| crystal | symmetry | system | theory | bulk modulus B0 [GPa] |
|---|---|---|---|---|
| MnReB₈ | No. 10 | same cell size and shape as MnFeB₈ | GGA-PBEsol | 406 |
| Zr₂PtCo₃Si₄ | No. 115 | - | GGA-PBEsol | 203 |